Calculated properties

bare wurtzite ZnO(10-10), recoil ejection of Zn from the surface, kick along the outward normal to the Zn atom, which has 4 Zn-O bonds to the surface and lies 0.84 Å below the highest atom, 1.34 nm² cell at 0 K by r2SCAN meta-GGA → mean length of its Zn-O bonds to the surface (before the kick) 1.96 Å, Bader charge of the kicked Zn (before the kick) 1.27 e, mean Bader charge of the O bonded to it (before the kick) -1.24 e